{"compound": "W7Mo", "space_group": "R-3m", "method": "r2SCAN meta-GGA", "5d-projected local density of states at the Fermi level per eV per tungsten atom": 0.32, "4d-projected local density of states at the Fermi level per eV per molybdenum atom": 0.38}
{"compound": "tetragonal LaAu₂GaAl₄", "space_group": "P4/nmm", "method": "r2SCAN meta-GGA", "5d-projected local density of states at the Fermi level per eV per lanthanum atom": 0.53, "4f-projected local density of states at the Fermi level per eV per lanthanum atom": 0.079, "5d-projected local density of states at the Fermi level per eV per gold atom": 0.050, "4s-projected local density of states at the Fermi level per eV per gallium atom": 0.016, "4p-projected local density of states at the Fermi level per eV per gallium atom": 0.21, "3p-projected local density of states at the Fermi level per eV per aluminum atom": 0.17}
{"compound": "orthorhombic Rb₃CdPb₄", "space_group": "Pmmn", "method": "r2SCAN meta-GGA", "4d-projected local density of states at the Fermi level per eV per cadmium atom": 0.004, "6s-projected local density of states at the Fermi level per eV per lead atom": 0.031, "6p-projected local density of states at the Fermi level per eV per lead atom": 0.43}
{"compound": "orthorhombic HfFeB₄", "space_group": "Cmmm", "method": "r2SCAN meta-GGA", "5d-projected local density of states at the Fermi level per eV per hafnium atom": 0.23, "3d-projected local density of states at the Fermi level per eV per iron atom": 0.77, "2p-projected local density of states at the Fermi level per eV per boron atom": 0.074}
{"compound": "orthorhombic Au₂SnP₂", "space_group": "Cmcm", "method": "r2SCAN meta-GGA", "5d-projected local density of states at the Fermi level per eV per gold atom": 0.094, "5s-projected local density of states at the Fermi level per eV per tin atom": 0.071, "5p-projected local density of states at the Fermi level per eV per tin atom": 0.78, "3p-projected local density of states at the Fermi level per eV per phosphorus atom": 0.17}
{"compound": "monoclinic Y₆SnSe₂S₃", "space_group": "C2/m", "method": "r2SCAN meta-GGA", "4d-projected local density of states at the Fermi level per eV per yttrium atom": 0.49, "5s-projected local density of states at the Fermi level per eV per tin atom": 0.002, "5p-projected local density of states at the Fermi level per eV per tin atom": 0.24, "4p-projected local density of states at the Fermi level per eV per selenium atom": 0.060, "3p-projected local density of states at the Fermi level per eV per sulfur atom": 0.046}
{"compound": "tetragonal Sc₂NiRu₅B₂", "space_group": "P4/mbm", "method": "r2SCAN meta-GGA", "3d-projected local density of states at the Fermi level per eV per scandium atom": 0.29, "3d-projected local density of states at the Fermi level per eV per nickel atom": 0.97, "4d-projected local density of states at the Fermi level per eV per ruthenium atom": 1.11, "2p-projected local density of states at the Fermi level per eV per boron atom": 0.20}
{"compound": "orthorhombic Ba₂Te₂Se₅", "space_group": "Imma", "method": "r²SCAN+rVV10", "5d-projected local density of states at the Fermi level per eV per barium atom": 0.025, "5s-projected local density of states at the Fermi level per eV per tellurium atom": 0.024, "5p-projected local density of states at the Fermi level per eV per tellurium atom": 0.48, "4p-projected local density of states at the Fermi level per eV per selenium atom": 0.15}
{"compound": "cubic YCo₄Zn", "space_group": "F-43m", "method": "r2SCAN meta-GGA", "4d-projected local density of states at the Fermi level per eV per yttrium atom": 0.53, "3d-projected local density of states at the Fermi level per eV per cobalt atom": 1.19, "3d-projected local density of states at the Fermi level per eV per zinc atom": 0.010}
{"compound": "CrFe14Ge", "space_group": "Cmmm", "method": "r2SCAN meta-GGA", "3d-projected local density of states at the Fermi level per eV per chromium atom": 1.13, "3d-projected local density of states at the Fermi level per eV per iron atom": 0.50, "4s-projected local density of states at the Fermi level per eV per germanium atom": 0.062, "4p-projected local density of states at the Fermi level per eV per germanium atom": 0.31}
{"compound": "Mg2Rh4Zn3", "space_group": "C2/m", "method": "r2SCAN meta-GGA", "4d-projected local density of states at the Fermi level per eV per rhodium atom": 0.72, "3d-projected local density of states at the Fermi level per eV per zinc atom": 0.012}
{"compound": "monoclinic Ti₂V₃Al₂", "space_group": "C2/m", "method": "r2SCAN meta-GGA", "3d-projected local density of states at the Fermi level per eV per titanium atom": 1.21, "3d-projected local density of states at the Fermi level per eV per vanadium atom": 0.66, "3p-projected local density of states at the Fermi level per eV per aluminum atom": 0.15}
{"compound": "hexagonal Ni₃InGa₂", "space_group": "P6/mmm", "method": "r2SCAN meta-GGA", "3d-projected local density of states at the Fermi level per eV per nickel atom": 0.53, "5s-projected local density of states at the Fermi level per eV per indium atom": 0.041, "5p-projected local density of states at the Fermi level per eV per indium atom": 0.20, "4s-projected local density of states at the Fermi level per eV per gallium atom": 0.029, "4p-projected local density of states at the Fermi level per eV per gallium atom": 0.35}
{"compound": "tetragonal Sc₂CrFe₅B₂", "space_group": "P42₁2", "method": "r2SCAN meta-GGA", "3d-projected local density of states at the Fermi level per eV per scandium atom": 0.26, "3d-projected local density of states at the Fermi level per eV per chromium atom": 0.49, "3d-projected local density of states at the Fermi level per eV per iron atom": 0.44, "2p-projected local density of states at the Fermi level per eV per boron atom": 0.14}
{"compound": "monoclinic Ca₁₃In₁₄", "space_group": "C2/m", "method": "r2SCAN meta-GGA", "3d-projected local density of states at the Fermi level per eV per calcium atom": 0.36, "5s-projected local density of states at the Fermi level per eV per indium atom": 0.034, "5p-projected local density of states at the Fermi level per eV per indium atom": 0.46}
{"compound": "L10 CuAu", "method": "r2SCAN meta-GGA", "3d-projected local density of states at the Fermi level per eV per copper atom": 0.096, "5d-projected local density of states at the Fermi level per eV per gold atom": 0.093}
{"compound": "Er3Ir4Ge13", "space_group": "Pm-3n", "method": "r2SCAN meta-GGA", "5d-projected local density of states at the Fermi level per eV per erbium atom": 0.32, "5d-projected local density of states at the Fermi level per eV per iridium atom": 0.23, "4s-projected local density of states at the Fermi level per eV per germanium atom": 0.046, "4p-projected local density of states at the Fermi level per eV per germanium atom": 0.29}
{"compound": "tetragonal V₁₄MoIr", "space_group": "P4/mmm", "method": "r2SCAN meta-GGA", "3d-projected local density of states at the Fermi level per eV per vanadium atom": 1.20, "4d-projected local density of states at the Fermi level per eV per molybdenum atom": 0.48, "5d-projected local density of states at the Fermi level per eV per iridium atom": 0.24}
{"compound": "cubic Hf₆Co₁₆Ge₇", "space_group": "Fm-3m", "method": "r2SCAN meta-GGA", "5d-projected local density of states at the Fermi level per eV per hafnium atom": 0.32, "3d-projected local density of states at the Fermi level per eV per cobalt atom": 0.43, "4s-projected local density of states at the Fermi level per eV per germanium atom": 0.009, "4p-projected local density of states at the Fermi level per eV per germanium atom": 0.15}
{"compound": "NiZn2", "space_group": "Cmcm", "method": "r2SCAN meta-GGA", "3d-projected local density of states at the Fermi level per eV per nickel atom": 0.40, "3d-projected local density of states at the Fermi level per eV per zinc atom": 0.008}
{"compound": "monoclinic Sr₂Ca₂CoFe₃O₁₂", "space_group": "Pm", "method": "r²SCAN+U", "4d-projected local density of states at the Fermi level per eV per strontium atom": 0.003, "3d-projected local density of states at the Fermi level per eV per calcium atom": 0.005, "3d-projected local density of states at the Fermi level per eV per cobalt atom": 0.15, "3d-projected local density of states at the Fermi level per eV per iron atom": 0.13, "2p-projected local density of states at the Fermi level per eV per oxygen atom": 0.16}
{"compound": "monoclinic Ni₂MnSe₆", "space_group": "C2/m", "method": "r²SCAN+rVV10", "3d-projected local density of states at the Fermi level per eV per nickel atom": 0.24, "3d-projected local density of states at the Fermi level per eV per manganese atom": 0.21, "4p-projected local density of states at the Fermi level per eV per selenium atom": 0.31}
{"compound": "tetragonal La₂Ni₄CuGa₃", "space_group": "P-4m2", "method": "r2SCAN meta-GGA", "5d-projected local density of states at the Fermi level per eV per lanthanum atom": 0.70, "4f-projected local density of states at the Fermi level per eV per lanthanum atom": 0.088, "3d-projected local density of states at the Fermi level per eV per nickel atom": 0.63, "3d-projected local density of states at the Fermi level per eV per copper atom": 0.12, "4s-projected local density of states at the Fermi level per eV per gallium atom": 0.055, "4p-projected local density of states at the Fermi level per eV per gallium atom": 0.60}
{"compound": "tetragonal LaMn₂Ge₂", "space_group": "I4/mmm", "method": "r2SCAN meta-GGA", "5d-projected local density of states at the Fermi level per eV per lanthanum atom": 0.62, "4f-projected local density of states at the Fermi level per eV per lanthanum atom": 0.065, "3d-projected local density of states at the Fermi level per eV per manganese atom": 0.41, "4s-projected local density of states at the Fermi level per eV per germanium atom": 0.027, "4p-projected local density of states at the Fermi level per eV per germanium atom": 0.18}
{"compound": "Pd6Ag5Bi", "space_group": "Immm", "method": "r2SCAN meta-GGA", "4d-projected local density of states at the Fermi level per eV per palladium atom": 0.22, "4d-projected local density of states at the Fermi level per eV per silver atom": 0.057, "6s-projected local density of states at the Fermi level per eV per bismuth atom": 0.080, "6p-projected local density of states at the Fermi level per eV per bismuth atom": 0.47}
{"compound": "tetragonal Sc₂Zr₂Zn", "space_group": "I4/mmm", "method": "r2SCAN meta-GGA", "3d-projected local density of states at the Fermi level per eV per scandium atom": 0.93, "4d-projected local density of states at the Fermi level per eV per zirconium atom": 1.15, "3d-projected local density of states at the Fermi level per eV per zinc atom": 0.010}
{"compound": "tetragonal Nb₅Ga₃", "space_group": "I4/mcm", "method": "r2SCAN meta-GGA", "4d-projected local density of states at the Fermi level per eV per niobium atom": 0.71, "4s-projected local density of states at the Fermi level per eV per gallium atom": 0.016, "4p-projected local density of states at the Fermi level per eV per gallium atom": 0.14}
{"compound": "monoclinic Zr₅Ru", "space_group": "C2/m", "method": "r2SCAN meta-GGA", "4d-projected local density of states at the Fermi level per eV per zirconium atom": 1.09, "4d-projected local density of states at the Fermi level per eV per ruthenium atom": 0.49}
{"compound": "Li2RuO4", "space_group": "P4122", "method": "r2SCAN meta-GGA", "4d-projected local density of states at the Fermi level per eV per ruthenium atom": 0.52, "2p-projected local density of states at the Fermi level per eV per oxygen atom": 0.17}
{"compound": "Ti6PdAl3", "space_group": "P21/m", "method": "r2SCAN meta-GGA", "3d-projected local density of states at the Fermi level per eV per titanium atom": 0.79, "4d-projected local density of states at the Fermi level per eV per palladium atom": 0.19, "3p-projected local density of states at the Fermi level per eV per aluminum atom": 0.20}
{"compound": "hexagonal NiPd₃", "space_group": "P6₃/mmc", "method": "r2SCAN meta-GGA", "3d-projected local density of states at the Fermi level per eV per nickel atom": 0.63, "4d-projected local density of states at the Fermi level per eV per palladium atom": 0.80}
{"compound": "hexagonal Mg₂Zn", "space_group": "P-62m", "method": "r2SCAN meta-GGA", "3d-projected local density of states at the Fermi level per eV per zinc atom": 0.003}